| Compound | System | Method | Remark | Mean electrostatic potential at layer 2's atoms minus layer 1's (from the bottom) [mV] | Mean electrostatic potential at layer 3's atoms minus layer 2's (from the bottom) [mV] | Mean electrostatic potential at layer 4's atoms minus layer 3's (from the bottom) [mV] | Mean electrostatic potential at layer 5's atoms minus layer 4's (from the bottom) [mV] | Mean electrostatic potential at layer 6's atoms minus layer 5's (from the bottom) [mV] |
|---|---|---|---|---|---|---|---|---|
| 6L-MoS2 in the AbA–BcB–CaC–AbA–BcB–CaC stacking configuration | sites labeled bottom to top, uppercase for anions and lowercase for cations | DFT-LDA | not checked against measurements | -68.8 | -83.4 | -83.2 | -83.3 | -96.8 |